Calculated properties

Ba2FeIO6 (space group Fm-3m) was studied in HSE06, where its calculated band gap equals 1.70 eV.
Within AMSET (r2SCAN's bands fitted to HSE06's, with spin-orbit coupling), BeAl2O4 (space group Pnma) (temperature: 300, bands: hse06, carriers: holes, doping: 19) is found to have a mobility of holes at 300 K by AMSET of 37 cm²/(V s), a mobility of holes at 300 K by AMSET along the second-best axis of 16 cm²/(V s), a share of polar phonons in the pure crystal's scattering of holes at 300 K of 87 %, a mobility with 10¹⁹ holes per cm³ at 300 K by AMSET of 16 cm²/(V s), a conductivity with 10¹⁹ holes per cm³ at 300 K by AMSET of 25 S/cm and a Seebeck coefficient with 10¹⁹ holes per cm³ at 300 K by AMSET of 380 μV/K.